Simulation summary

| formula | space group | system | functional | remark | result | measured |
|---|---|---|---|---|---|---|
| Li3Ta3O8 | R-3m, no. 166 | - | r2SCAN meta-GGA | - | theoretical density 7.32 g cm⁻³; decomposition energy ΔE_d (compound minus competing phases) 163 meV per atom; cohesive energy (E_coh) 6.32 eV atom⁻¹; total DOS at the Fermi energy 0.27 per eV per atom | - |
| W2O3(BO3)2 | R32, no. 155 | - | r2SCAN meta-GGA | - | electronic contribution to the dielectric constant from r2SCAN 4.61 | - |
| LaDyAl2O6 | Pmn2_1, no. 31 | - | HSE06 hybrid DFT | 4f levels left out | calculated minimum vertical gap between the valence and conduction bands 6.29 eV | - |
| AgGaSi3H2Br2Cl | P-1, no. 2 | carriers: holes | HSE06 hybrid DFT | - | minimum effective mass of holes over all directions at the HSE06 level 0.22 m_0; assured DOS mass m_d* for holes from HSE06 1.15 m_0; hole Fermi surface complexity factor (HSE06) 3.9; assured hole Fermi surface complexity factor (HSE06) 3.9; HSE06 minimum direct VB1–VB2 splitting near the VBM 0.04 eV | - |
| BiW2S4Cl3 | P312, no. 149 | - | r2SCAN meta-GGA | - | theoretical density 5.51 g cm⁻³; cohesive energy (E_coh) 4.37 eV atom⁻¹ | - |
| ZnBeSe2 | Pna2_1, no. 33 | - | r2SCAN meta-GGA | - | magnetization M 0.00 μ_B/atom | - |
| Mg3PtSi4P8 | P-4 | - | r2SCAN meta-GGA | - | cell volume per atom 20.1 Å3/atom | - |
| PtAs2 | Pa-3 | - | r2SCAN+rVV10 | - | theoretical density 10.66 g cm⁻³; cohesive energy (E_coh) 4.68 eV atom⁻¹ | density = 10.6 g/cm³ (sperrylite, printed as specific gravity) |
| Zr3Pt2CuIn2Sb | Cm, no. 8 | - | r2SCAN meta-GGA | - | shear modulus of elasticity 64 GPa; Young's modulus 165 GPa | - |
| K3PtHS2O6Cl2 | Cmc2_1, no. 36 | - | GW (G₀W₀@r2SCAN) | - | calculated band gap E_g 6.02 eV | - |
| La3Y2Al3O12 | Ia-3d, no. 230 | - | HSE06 hybrid DFT | - | ΔH_f -3.48 eV atom⁻¹ | - |
| SrLaGaTiO6 | R3, no. 146 | - | r2SCAN meta-GGA | - | magnetization M 0.00 μ_B/atom | - |
| AcRuSi | P4/nmm, no. 129 | - | r2SCAN meta-GGA | - | cell volume per atom 23.8 Å3/atom | - |
| Mg8AlTe6Se3 | P1 | - | HSEsol | - | theoretical density 3.74 g cm⁻³ | - |
| HfZrFe4Si2 | P4/mmm, no. 123 | - | HSE06 hybrid DFT | - | calculated band gap E_g 2.06 eV | - |
| W9Tc11Zn3Si37 | P4mm, no. 99 | - | r2SCAN meta-GGA | - | cell volume per atom 13.2 Å3/atom | - |
| KNbO2 | P6_3/mmc, no. 194 | - | r2SCAN+rVV10, for its lowest face | - | surface formation energy per unit area 0.71 J/m2; ionisation potential (IP) of the facet 2.77 eV | - |
| MgNi2Ga (331) surface | Fm-3m, no. 225 | NM calculation | r2SCAN meta-GGA | - | work function 4.13 eV | - |
| FeCo2Al4 (213) surface | I4/mmm, no. 139 | - | r2SCAN meta-GGA | - | surface energy 2.17 J/m2 | - |
| Li2TlMgSbSe4 | R3m, no. 160 | - | G₀W₀@r2SCAN (with r2SCAN's spin-orbit coupling added) | - | calculated direct QP gap (G₀W₀+SOC) 1.14 eV; calculated energy difference between the lowest direct and fundamental quasiparticle gaps (G₀W₀ including spin–orbit coupling) 0.02 eV | - |
| Mg4SnGe11Se24 | P312, no. 149 | - | r2SCAN+rVV10 | - | theoretical density 5.00 g cm⁻³; decomposition energy ΔE_d (compound minus competing phases) 39 meV per atom; cohesive energy (E_coh) 3.51 eV atom⁻¹ | - |
| Hf12PbGe4C6Bi | P-6, no. 174 | - | r2SCAN meta-GGA | - | shear modulus of elasticity 93 GPa; Young's modulus 231 GPa | - |
| LiThCu4 | Cmmm | - | r2SCAN meta-GGA | - | ΔH_f -0.08 eV atom⁻¹ | - |
| TaWReC2N | Pmm2, no. 25 | NM calculation | r2SCAN meta-GGA | - | theoretical density 15.72 g cm⁻³; cohesive energy (E_coh) 7.69 eV atom⁻¹; total DOS at the Fermi energy 0.272 per eV per atom | - |